DFT results

The (11-20) surface of CoAu2AgIn in P3m1 (8.7 Å film) was studied in DFT (PBEsol), where its magnetic moment equals 0.30 μB per atom.